DFT-PBEsol predicts that the band of the O-H stretch of OH bonded to Si (2 modes per cell) at the reacting site before the step Mo(CO)6 → Mo(CO)5* + CO on α-cristobalite SiO2(101) with 4.9 single silanols per nm² (1.6 nm² cell) has a mean internuclear distance r of the bonds taking part in the stretch of 0.979 Å. r²SCAN+rVV10 predicts that the band of the Si-C stretch of CH3 bonded to Si (mixed with the wag of SiH2 bonded to C and Si; one mode per cell) at the reacting site before the step SiH2CH3* → SiH* + CH4(g) (at two bonded surface atoms (Si-SiH2CH3 and Si-H)) on Si(110) slab with H atoms on the remaining surface sites (computational cell 1.3 nm² in area) has a mean internuclear distance r of the bonds taking part in the stretch of 1.875 Å, an interatomic force constant along the bond axis, from the Cartesian Hessian of 13.9 eV/Å² and an assigned motion's contribution to the vibrational band of 62 %.